First-principles data

Calculations on a slab cut parallel to the (100) plane of V2MnPd8 intermetallic (around 13 Å in thickness, indices relative to the ordered structure's axes, outermost Pd exchanged for Ni) with r²SCAN (remark: doubtful) yield a computed band-gap energy of 0.0 eV.